Simulation summary

Task: estimate the BLYP result for wurtzite TeZn (P6_3mc) (+2.25% shear strain between [1-100] and [11-20]).
Answer: strain energy Es 0.985 meV/atom and shear stress τ 0.485 GPa